Computed values

InAl2P2Bi (Cm) | DFT (PBEsol) | bulk modulus 63 GPa
monoclinic La3AsPSe (C2/c, #15) | DFT (r2SCAN) | density of states within about 0.4 eV of the Fermi level 0.337 states/eV per atom | highest zone-centre vibration of the computed cell 243.2 cm⁻¹ | energy of mixing from La3As2Se and La3P2Se in the Immm structure 1.608 meV/atom
trigonal Hf4Si2CN (P-3m1, #164) | PET-MAD-S 1.6 (machine-learned potential) | formation energy -1.03 eV/atom
rhombohedral Sc2InGaN4 (R3m, #160), +1.6% uniaxial strain parallel to [0001] | DFT (PBEsol) | lattice constant a 3.153 Å | lattice constant c 31.11 Å | density 6.147 g/cm³ | mean distance to the nearest neighbour 2.215 Å | shortest distance from N to its first shell of neighbours 2.172 Å | longest distance from N to its first shell of neighbours 2.313 Å